First-principles data

1. Pd2Al in I4/mmm: r²SCAN+rVV10 volume 14.2 Å³/atom
2. BiMnSr2O6 in No. 12: MACE-MPA-0 (machine-learned potential) shear modulus (Hill average) 42.27 GPa, Young's modulus (Hill average) 112.6 GPa, highest zone-centre vibration of the computed cell 443.5 cm⁻¹, Poisson's ratio (Hill average) 0.332, longitudinal speed of sound in a polycrystal 5.106 km/s, transverse speed of sound in a polycrystal 2.559 km/s